Calculated properties

When the reaction RhCp(CO)2* → Rh(cyclo[CCHCHCHCH])(CO)2* + H* on Rh(211) precovered with 1.7 (Cp) per nm² (surface cell area 1.78 nm²) is calculated with harmonic transition-state theory on optB88-vdW//rev-vdW-DF2 (remark: the same calculation in rev-vdW-DF2 missed its lab check on clean surfaces' barriers; the layer rearranges into a higher form than its reference, and a lower one may exist; an adsorbate's ring lies on the surface, and has nearly left its metal; the search may have missed a lower arrangement of the layer; the barrier may be too low, as DFT didn't follow the whole path; DFT didn't follow the whole path; the saddle is mainly another motion than the bond's breaking; may be too fast, as any rise to the separated fragments isn't counted), the decadic logarithm of the forward rate coefficient in s⁻¹ at 200 °C is 7.0, the decadic logarithm of the forward rate coefficient in s⁻¹ at 300 °C is 8.2 and the decadic logarithm of the forward rate coefficient in s⁻¹ at 400 °C is 9.0.